First-principles data

compound & symmetry & method & formation energy per atom [eV atom⁻¹] \\
\hline
CdAl2SnO6 & P-3m1 & PBE+D3(BJ) & -2.07 \\